Computed values

At the r2SCAN+rVV10 level, orthorhombic SrLa2Rh3Si3 (Pmmn, No. 59) shows a formation energy of -0.93 eV/atom.
At the r2SCAN+rVV10 level, orthorhombic CsPaO3 (Cmmm, No. 65) shows a formation energy of -3.33 eV/atom.
According to r2SCAN meta-GGA, AlMoReO8 (Cm) has a formation energy of -2.20 eV/atom.
At the r2SCAN meta-GGA level, scheelite HfGeO4 shows a formation energy of -2.83 eV/atom.
At the HSE06+D3 level, rhombohedral CsLiO (R-3m, No. 166) shows a formation energy of -1.42 eV/atom.
At the r2SCAN meta-GGA level, LaRuP (P4/nmm) shows a formation energy of -1.11 eV/atom.
At the r2SCAN meta-GGA level, rhombohedral Pt6Tl4B (R-3m, No. 166) shows a formation energy of -0.18 eV/atom.
At the r2SCAN meta-GGA level, tetragonal Y2MgCu2 (P4/mbm, No. 127) shows a formation energy of -0.23 eV/atom.
At the r2SCAN meta-GGA level, orthorhombic BiB3O6 (Pca21, No. 29) shows a formation energy of -2.31 eV/atom.
At the r2SCAN meta-GGA level, tetragonal BaPt2Si2 (I4/mmm, No. 139) shows a formation energy of -0.85 eV/atom.
At the r2SCAN meta-GGA level, Y2Ru2Al (I4/mmm) shows a formation energy of -0.34 eV/atom.
According to r2SCAN+rVV10, ZrNF (Fmmm) has a formation energy of -2.85 eV/atom.
According to r2SCAN+rVV10, monoclinic CsPdTe (C2/m, No. 12) has a formation energy of -0.68 eV/atom.
At the r2SCAN meta-GGA level, gamma-CuI (F-43m) shows a formation energy of -0.19 eV/atom. Experiment gives CuI (F-43m) a formation enthalpy of -67.8 kJ/mol, or -0.351 eV/atom (marshite, 298 K).
According to r2SCAN meta-GGA, Y3ScO6 (R-3) has a formation energy of -3.87 eV/atom.
At the r2SCAN meta-GGA level, rhombohedral KInO2 (R-3m, No. 166) shows a formation energy of -1.82 eV/atom.
According to DFT (PBE), LiLa2Ir3 (R-3m) has a formation energy of -0.55 eV/atom.
According to r2SCAN meta-GGA, hexagonal Rh6AuGe3As (P-6m2, No. 187) has a formation energy of -0.42 eV/atom.
According to r2SCAN meta-GGA, trigonal ErAl2Si2 (P-3m1, No. 164) has a formation energy of -0.40 eV/atom.
According to r2SCAN meta-GGA, orthorhombic ThRuSn (Pnma, No. 62) has a formation energy of -0.59 eV/atom.
At the r2SCAN meta-GGA level, orthorhombic NdNiSn2 (Cmcm, No. 63) shows a formation energy of -0.55 eV/atom.
At the r2SCAN meta-GGA level, tetragonal PuNi2Si2 (I4/mmm, No. 139) shows a formation energy of -0.74 eV/atom.
According to r2SCAN+rVV10, rutile TiO2 has a formation energy of -3.37 eV/atom. As measured, it has a formation enthalpy of -945 kJ/mol, or -3.26 eV/atom (rutile, 298 K).
At the r2SCAN meta-GGA level, orthorhombic FeCo2Sn3 (Cmmm, No. 65) shows a formation energy of 0.06 eV/atom.